{"formula": "calcium manganese iodide (Ca₂MnI₆)", "sg": "R3̄, No. 148", "xc": "optB88-vdW", "net spin moment [μB/atom]": 0.56}
{"formula": "copper indium aluminum telluride (Cu₂InAlTe₄)", "sg": "I4̄, No. 82", "xc": "HISS+SOC", "calculated band gap [eV]": 1.67}
{"formula": "zirconium niobium carbide (ZrNb₂C₃)", "sg": "Immm, No. 71", "case": "neutral vacant zirconium site (VZr), 30-atom supercell, elemental reference states", "xc": "PET-MAD-S 1.6 (machine-learned potential)", "formation enthalpy [eV]": 6.15}
{"formula": "C₂GeNb₄Sb", "sg": "P6̄m2, No. 187", "case": "gallium substituting for germanium (GaGe), substitution level 1/4", "xc": "r²SCAN", "a-axis length [Å]": 3.295, "unit cell dimension c [Å]": 12.89, "average distance from the impurity site to the 6 nearest atoms [Å]": 2.765, "ΔV/V (per-atom volumes) [%]": 0.005}
{"formula": "hafnium tungsten titanium oxide (HfWTi₂O₈)", "sg": "P4̄m2, No. 115", "case": "niobium substituting for tungsten (NbW), substitution level 1/4", "xc": "r²SCAN", "remark": "doubtful", "energy of substitution [eV]": -3.04}
{"formula": "Fe-Al compound Fe₃Al₄", "sg": "C2/m, No. 12", "case": "tin substituting for aluminum (SnAl) (10-fold site), Sn doping level: 8.33%", "xc": "r²SCAN", "DOS within ~0.4 eV of E_F [states/eV per atom]": 0.412, "spin polarization ratio near the Fermi energy [%]": -37.80, "M_tot per cell [Bohr magnetons]": 17.48, "maximum local spin moment [Bohr magnetons]": 2.324}
{"formula": "UAl3", "sg": "Pm-3m", "case": "neutral H interstitial, 32-atom cell, U-rich", "xc": "SevenNet-l3i5 (machine-learned potential)", "formation enthalpy [eV]": -0.72}
{"formula": "Mg-Ga compound Mg₂Ga₅", "sg": "I4/mmm, No. 139", "case": "neutral antisite gallium on the magnesium sublattice (GaMg), calculated in a cell of 28 atoms", "xc": "r²SCAN", "average outward relaxation of the first-neighbor shell around the defect [Å]": -0.016, "largest displacement magnitude among host-lattice atoms [Å]": 0.056}
{"formula": "Ir-Co compound IrCo", "sg": "R3̄m, No. 166", "xc": "r²SCAN", "a-axis length [Å]": 2.653, "unit cell dimension c [Å]": 25.16, "ρ [g/cm^3]": 16.32, "mean distance to the closest neighbouring atom [Å]": 2.523, "closest atom–atom distance [Å]": 2.441}
{"formula": "molybdenum cobalt nickel silicide (Mo₂CoNi₃Si₆)", "sg": "Pm, No. 6", "xc": "GGA-PBEsol", "formation energy per atom [eV atom⁻¹]": -0.34}
{"formula": "Ga₂STe₄", "sg": "C2/m, No. 12", "xc": "HSE06+D3(BJ)", "calculated band gap [eV]": 0.77}
{"formula": "tantalum niobium chromium carbide (Ta₃Nb₂CrC₆)", "sg": "P3m1, No. 156", "case": "nickel substituting for chromium (NiCr), substitution level 1/4", "xc": "GGA-PBEsol", "DOS within ~0.4 eV of E_F [states/eV per atom]": 0.424, "spin polarization ratio near the Fermi energy [%]": 2.31, "maximum local spin moment [Bohr magnetons]": 1.397}
{"formula": "chalcopyrite BCuSe₂", "case": "iridium substituting for copper (IrCu), substitution level 1/8", "xc": "r2SCAN-L", "remark": "doubtful: it includes the strain energy of another functional's geometry", "energy of substitution [eV]": 2.46}
{"formula": "sodium gold chloride (Na₅AuCl₄)", "sg": "C2/m, No. 12", "xc": "SCAN", "remark": "doubtful: it includes the strain energy of another functional's geometry", "formation energy per atom [eV atom⁻¹]": -1.70}
{"formula": "Sr3Ca2Al5Sn", "sg": "P-6m2", "case": "neutral Sr vacancy (5-fold site), 33-atom cell", "xc": "r²SCAN", "DOS within ~0.4 eV of E_F [states/eV per atom]": 0.436}
{"formula": "Y-Rh-Sn compound YRh₂Sn", "sg": "I4/mmm, No. 139", "case": "(100)-oriented surface, film thickness 8.9 Å", "xc": "GGA-PBEsol", "surface energy σ [J m-2]": 1.31}
{"formula": "yttrium cesium selenide (YCsSe₂)", "sg": "R3̄m, No. 166", "xc": "GGA-PBEsol", "calculated band gap [eV]": 1.67}
{"formula": "Co-Ni compound Co₃Ni₄", "sg": "I4/mmm, No. 139", "xc": "GGA-PBEsol", "compression modulus [GPa]": 237}
{"formula": "Sr2Sn2Se3S", "sg": "Cm", "xc": "PET-OMAD-S (machine-learned potential)", "frequency of the highest optical mode at Γ in the computed cell [cm-1]": 192.7, "mixing energy relative to SrSnS₂ and SrSnSe₂ in the Cm structure [meV atom⁻¹]": -3.497}
{"formula": "iron niobium oxide (Fe₂Nb₂O₇)", "sg": "C2/m, No. 12", "case": "(010)-oriented surface, film thickness 12.1 Å", "xc": "GGA-PBEsol", "maximum local spin moment [Bohr magnetons]": 3.427}
{"formula": "strontium gold gallium antimonide (Sr₂Au₃Ga₄Sb)", "sg": "C222, No. 21", "case": "lithium substituting for gallium (LiGa) (site 2 of 3), substitution level 1/12", "xc": "r²SCAN", "DOS within ~0.4 eV of E_F [states/eV per atom]": 0.388}
{"formula": "Au8Ga2Sb", "sg": "C2/m", "case": "(110) surface, 3.7 Å film", "xc": "rev-vdW-DF2", "work function φ [eV]": 5.09}
{"formula": "lanthanum rhodium cobalt arsenide (LaRhCoAs₂)", "sg": "P4/nmm, No. 129", "xc": "SevenNet-0 (machine-learned potential)", "compression modulus [GPa]": 129}
{"formula": "GeRh₂SiZn₄(112̄0) slab", "sg": "P6̄m2, No. 187", "case": "film thickness 10.2 Å", "xc": "HSE06", "calculated band gap [eV]": 0.00}
{"formula": "yttrium aluminum telluride (Y₆AlTe₂)", "sg": "P6̄2m, No. 189", "xc": "GGA-PBEsol", "compression modulus [GPa]": 59}
{"formula": "NiBiF5", "sg": "C2/c", "case": "S substituting for F (site 1 of 3), 1 in 20", "xc": "GGA-PBEsol", "remark": "not the ground state", "energy of substitution [eV]": 3.65}
{"formula": "CaIrO3-type sodium zinc fluoride", "case": "neutral vacant sodium site (VNa), calculated in a cell of 30 atoms", "xc": "SCAN+rVV10", "maximum local spin moment [Bohr magnetons]": 0.068}
{"formula": "Sc-Pd-Zn compound ScPd₂Zn₃", "sg": "P6/mmm, No. 191", "xc": "vdW-DF3-opt2", "DOS within ~0.4 eV of E_F [states/eV per atom]": 0.553}
{"formula": "Ta-Mo compound Ta₃Mo₅", "sg": "I4mm, No. 107", "case": "(100)-oriented surface, film thickness 11.2 Å", "xc": "r2SCAN+SOC", "DOS within ~0.2 eV of E_F [states/eV per atom]": 0.681}
{"formula": "Ag-Zn-Bi compound AgZnBi", "sg": "C2/m, No. 12", "case": "neutral antisite zinc on the bismuth sublattice (ZnBi), calculated in a cell of 24 atoms", "xc": "GGA-PBEsol", "remark": "doubtful: a reported test of magnetic order or of stability may not show what is said of it", "average outward relaxation of the first-neighbor shell around the defect [Å]": -0.018, "largest displacement magnitude among host-lattice atoms [Å]": 0.395}
{"formula": "φ-AgIn2", "sg": "I4/mcm", "case": "Lu substituting for In, 1 in 16", "xc": "HISS", "DOS within ~0.4 eV of E_F [states/eV per atom]": 0.325}
{"formula": "Cd₄S₅Te₃Zn₄", "sg": "P3m1, No. 156", "case": "neutral antisite zinc on the tellurium sublattice (ZnTe) (next to 3 Cd and 1 Zn), 48-atom supercell, elemental reference states", "xc": "LDA", "remark": "doubtful: it includes the strain energy of another functional's geometry", "formation enthalpy [eV]": 2.24}